With r²SCAN+rVV10, we obtain for the reaction O-In(NMe2)2* + H2O → O-In(NMe2)(OH)* + HNMe2 (co-reactant's ligand exchange; following O-H* + In(NMe2)3 → O-In(NMe2)2* + HNMe2; the grafted In is bonded to one O and one OH of the surface) on α-cristobalite SiO2(101) with 4.9 single silanols per nm² (1.63 nm² cell) (remark: not checked against measurements; the starting surface has a lower form) an adsorption energy E_ads of the reactant (negative = exothermic) of -0.81 eV, a reaction energy after byproduct desorption, relative to the separated reactants of -0.18 eV, a net energy change for adsorption plus surface reaction, starting from separated reactants and excluding product desorption of -1.10 eV and a ΔE for desorption of the volatile product of 0.92 eV. Calculations on the reaction O-H* + SiH(NMe2)3 → O-SiH(NMe2)2* + HNMe2 (first ligand exchange) on Ge(100)-(2×1), with one OH and one H on each dimer, and every OH on the same side of the row (1.28 nm² cell) with RPBE//r²SCAN+rVV10 (remark: not checked against measurements) yield an E_ads before reaction (negative = bound) of 0.30 eV, a net reaction energy including product desorption, from separated reactants to separated products of -0.43 eV, a reaction energy from separated reactants to separated products, best site found of -0.37 eV, an E_rxn with the gaseous product still adsorbed, relative to the separated reactants of 0.09 eV and an energy cost of desorbing the gaseous product from the surface of -0.52 eV.